Compound & Symmetry & Case & Theory & Remark & Result \\
\hline
monoclinic Sr₇Mn₄O₁₅ & P2₁/c & - & r2SCAN+U & - & largest atomic moment 2.49 μB; magnetisation 0.00 T; lead of parallel spins over the best other order -25 meV per magnetic atom \\
monoclinic Zn₃Ta₂O₈ & C2/c & - & DD-RSH-CAM with spin-orbit coupling & - & theoretical excess of the least direct gap over the band gap by DD-RSH-CAM 0.00 eV \\
beta-NaFeO2-type lithium gallium sulfide & - & anion: S & r2SCAN+rVV10 & - & energy of hydrolysis to H2S 0.02 eV per H₂O \\
tetragonal Sr₄Al₆MoO₁₆ & I-4m2 & - & DFT (r2SCAN) & - & depth of the self-trapped electron's level 3.22 eV; electron self-trapping energy 1.64 eV \\
NiSnS & P213 & - & DFT (r2SCAN) & - & density 6.83 g/cm³; energy above competing phases -12 meV/atom; cohesive energy 4.04 eV/atom \\
(0 0 1) monoclinic Sc₂Zr₂Co₂In₅ surface & P2/m & - & RPBE & - & adsorption energy of H by RPBE -0.54 eV; adsorption energy of N by RPBE -0.55 eV; adsorption energy of H less that of N by RPBE 0.01 eV \\
(1 0 -1) monoclinic Mg₂NbN₃ surface & P2₁/c & - & DFT (r2SCAN) & - & surface energy 1.20 J/m² \\
monoclinic Ag₂HgGeTe₂Se₂ & C2 & - & HSE06+D3 & - & volume 27.6 Å³ per atom \\
orthorhombic ZrCu₅B₂ & Immm & - & DFT (r2SCAN) & - & formation energy -0.09 eV per atom \\
YTh5 & Cmmm & - & DFT (r2SCAN) & - & formation energy 0.04 eV per atom \\
tetragonal AgHg₂AlSe₄ & I-42m & - & DFT (r2SCAN) & - & energy of the cheapest swap of two unlike atoms 0.19 eV \\
orthorhombic Pd₆Se & Pnma & - & DFT (r2SCAN) & - & theoretical band gap 0.00 eV \\
Fe5Al8 & I-43m & - & DFT (r2SCAN) & - & formation energy -0.21 eV per atom \\
monoclinic NaV₄O₈ & Cm & - & DFT (r2SCAN) & - & density 4.14 g/cm³; energy above competing phases 52 meV/atom; cohesive energy 5.84 eV/atom \\
(1 0 -1) monoclinic In₂HfS₃ surface & P2₁/m & - & DFT (r2SCAN) & - & ionization potential 4.93 eV \\
Zn8GaAl15O32 & R-3m & - & r2SCANh & - & formation energy -2.88 eV per atom \\
monoclinic Fe₂Ge₃O₈ & C2/m & - & hybrid DFT (HSE06) & - & theoretical band gap 2.45 eV \\
cubic Laves phase YbNi₂ & - & - & DFT (r2SCAN) & - & largest atomic moment 0.27 μB; magnetisation 0.17 T; size of the spin polarisation at Fermi level 70 %; lead of parallel spins over the best other order 4 meV per magnetic atom \\
LaPt3As & P4/nmm & (211) surface & r2SCAN+rVV10 & perhaps lowered by a distortion & surface energy 1.47 J/m² \\
(1 1 1) tetragonal Mn₂ZnGa surface & P4/mmm & - & DFT (r2SCAN) & - & surface energy 1.31 J/m² \\
chalcopyrite MgSnP₂ & - & - & r2SCAN+rVV10 & - & bulk modulus 64 GPa \\
Sr23Ni24VO72 & P1 & - & r2SCAN+U & - & formation energy -1.84 eV per atom \\
TmMoO4 & C2/c & - & DFT (r2SCAN) & 4f moments left out & net magnetic moment 0.00 μB per atom \\
Sr7YCu8O16 & I4/mmm & - & r2SCAN+U & - & largest atomic moment 0.44 μB; magnetisation 0.00 T; size of the spin polarisation at Fermi level 0.00 % \\
orthorhombic La₃Si₄ & Immm & - & DFT (r2SCAN) & - & mean surface energy of the equilibrium shape 0.819 J/m²; share of the equilibrium shape on its main form of face 48 %; flatness of the equilibrium shape 1.1; elongation of the equilibrium shape 1.26; sphericity of the equilibrium shape 0.90; formation energy of a 5 nm particle -0.618 eV per atom \\
cubic Be₂₆PdSe₂₇ & F-43m & - & DFT (r2SCAN) & - & theoretical band gap 0.00 eV \\
cubic Pr₃Ni₆Ga₂ & Im-3m & - & DFT (r2SCAN) & - & volume 16.8 Å³ per atom \\
tetragonal Ti₂NbMo₂ & I4/mmm & - & DFT (r2SCAN) & - & formation energy -0.07 eV per atom \\
TiTa6W5 & P2/m & - & DFT (r2SCAN) & - & bulk modulus 231 GPa \\
tetragonal Ba₃Sc₂O₆ & I4/mmm & - & r2SCAN+rVV10 & or more & electron mass in the heaviest direction 50 mₑ; hole mass in the heaviest direction 50 mₑ \\
(1 2 0) orthorhombic TaVNi surface & Amm2 & nonmagnetic calculation & DFT (r2SCAN) & - & surface energy 2.94 J/m² \\
ErV3O9 & C2/c & - & r2SCAN+U & - & bulk modulus 30 GPa \\